| formula | system | method | shortest bond from adsorbate O to surface Hf [Å] | minimum H-bond length, surface O-H···O (H···acceptor distance) [Å] | largest Δr(Mo–C) upon adsorption [Å] |
|---|---|---|---|---|---|
| Mo(CO)6 adsorption complex on hydroxylated m-HfO2(-111) (2.3 terminal OH/nm², 2.3 bridging OH/nm², 2.3 H2O/nm²) | not dissociated, surface concentration 0.76E14 cm-2 | r2SCAN+rVV10 | 2.58 | 2.24 | -0.025 |